PBE+D3(BJ) gives Vac_W^× (site 2 of 4) in ordered WS1.5Se0.5 [No. 156] (calculated in a cell of 36 atoms) a calculated occupied-unoccupied gap of 0.000 eV.
PBE+D3(BJ) gives Ta_Ti in TiSnS4 [No. 156] (on 1 of 4 sublattice sites) a calculated width of the largest electronic gap close to E_F of 0.385 eV and a calculated occupied-unoccupied gap of 0.000 eV.
PBEsol predicts that ordered Ti0.6Zr0.4N [No. 12] has a mass per unit volume of 6.339 g/cm^3, an average nearest-neighbor distance of 2.126 angstrom, a length of lattice vector a of 9.729 angstrom, a unit-cell parameter b of 4.377 angstrom, a unit-cell parameter c of 6.878 angstrom and a lattice parameter β (conventional cell) of 134.9 degrees.
LDA predicts that a freestanding sheet of SnSb2Te4 [No. 166] (1L) has an ionization potential (IP) of 5.09 eV.
PBE predicts that the (11-20) ordered AlP0.5As0.5 surface [No. 156] (6.0 Å thin film) has a calculated E_g^dir of 1.399 eV.
PBE gives Vac_Hg^× (site 5 of 6) in Hg6Se5Te [No. 156] (36-atom host supercell, chemical potentials taken from the elemental phases) an E_f of 2.00 eV.
r2SCAN predicts that the (10-10) dhcp cobalt surface (4.3 Å thin film) has an average DOS within approximately ±0.2 eV of the Fermi level of 0.769 states/eV per atom, a spin polarisation near the Fermi level of -63.52 % and a highest spin magnetic moment among all atomic sites of 1.961 μ_B.
MACE-MPA-0+D3(BJ) (machine-learned potential) gives Bi2InSbTe6 [No. 6] a cell volume per atom of 32.4 A^3/atom.